{"formula": "indium gallium nitride InGa₂N₃", "sg": "Cm, #8", "case": "-3% biaxial strain in the (001) plane", "xc": "DFT (PBEsol)", "ΔE vs. the undeformed cell [meV/atom]": 22.31, "average in-plane normal stress (+ tensile, − compressive) [GPa]": -9.307}
{"formula": "Cd₂AgCCl", "sg": "P4/mmm, #123", "xc": "r2SCAN meta-GGA", "average volume per atom [Å³/atom]": 18.4}
{"formula": "Cd₂HgS₂Se", "sg": "P3m1, #156", "case": "+3% shear strain between [0001] and [11-20]", "xc": "DFT (PBEsol)", "ΔE vs. the undeformed cell [meV/atom]": 1.001, "shear stress [GPa]": 0.411}
{"formula": "ordered InSb₀.₆As₀.₄", "sg": "I-4m2, #119", "case": "-2.25% biaxial strain in the (001) plane", "xc": "vdW-DF2", "average volume per atom [Å³/atom]": 36.7}
{"formula": "wurtzite indium monoarsenide", "xc": "CHGNet 0.3.0 (machine-learned potential)", "bulk modulus B0 [GPa]": 33, "experiment": "InAs (F-43m): bulk modulus 61 GPa"}
{"formula": "magnesium manganese telluride Mg₃MnTe₄", "sg": "P-4m2, #115", "case": "+2.25% biaxial strain in the (001) plane", "xc": "MACE-MPA-0 (machine-learned potential)", "average volume per atom [Å³/atom]": 34.5}
{"formula": "ordered Mg₀.₅Zn₀.₅O", "sg": "P3m1, #156", "xc": "SevenNet-l3i5+D3(BJ) (machine-learned potential)", "ΔEf [eV atom⁻¹]": -2.08}
{"formula": "Ni", "sg": "Fm-3m", "xc": "DFT (PBEsol)", "density of states N(E) averaged over approximately EF ± 0.2 eV [states/eV per atom]": 1.659, "mean Fermi velocity ⟨vF⟩ [10⁵ m/s]": 2.848, "spin polarization around the Fermi energy [%]": -79.52, "G_VRH [GPa]": 106.9, "modulus of elasticity (Hill average) [GPa]": 277.2, "elastic stiffness c11 [GPa]": 315.9, "experiment": "shear modulus 75.8 GPa (fcc), Young's modulus 215 GPa (99% Ni), C11 250 GPa (298 K)"}
{"formula": "Lu₂PBi", "sg": "R-3m, #166", "xc": "PBE+D3", "average volume per atom [Å³/atom]": 24.6}
{"formula": "β-trisilicon tetranitride", "sg": "P6₃/m, #176", "xc": "DFT (PBEsol)", "calculated min. direct gap [eV]": 4.253, "experiment": "Si3N4 (γ, spinel, Fd-3m): band gap 5.05 eV (direct)"}
{"formula": "Zn2InSc3O8", "sg": "R-3m", "xc": "DFT (PBE)", "calculated energy band gap [eV]": 2.95}
{"formula": "titanium tantalum niobium nitride TiTaNbN₃", "sg": "C2/c, #15", "xc": "DFT-LDA", "density of states N(E) averaged over approximately EF ± 0.4 eV [states/eV per atom]": 0.386, "relative energy vs. Imm2 ordering [meV/atom]": -6.240}